Calculated properties

Crystal & Space group & Theory & Formation energy [eV per atom] & observed \\
\hline
cubic Na2S & - & PBE0 & -1.2 & formation enthalpy = -89.8 kcal/mol, or -1.3 eV/atom (291 K) \\
BiSbTeSe2 & R3m & r2SCAN+D3 & -0.3 & - \\